Calculated properties

1. CH3CH(CH2)CH3 ligand transfer from adsorbed Ti(CH3CH(CH2)CH3)(CH3)Cl2 to the Al-terminated γ-TiAl(110) surface to leave adsorbed Ti(CH3)Cl2: harmonic transition-state theory on optB88-vdW//rev-vdW-DF2 (remark: the same calculation in rev-vdW-DF2 missed its lab check on barriers; the saddle has no imaginary mode on a rigid slab) log10 of the forward rate constant in s⁻¹ (200 °C) 7.1, log10 of the forward rate constant in s⁻¹ (300 °C) 8.2, log10 of the forward rate constant in s⁻¹ (400 °C) 9.0, log10 of the backward rate constant in s⁻¹ (300 °C, per site at unit coverages) 9.1
2. hexafluoroacetylacetone (enol) adsorbed on bare Cu2O(111), adsorbed as the whole molecule, 0.81 per square nanometre: r2SCAN+rVV10 (remark: at best metastable, as a reacted form is lower in r2SCAN+rVV10) shortest bond from adsorbate C to surface Cu 1.99 Å, shortest bond from adsorbate C to surface O 1.49 Å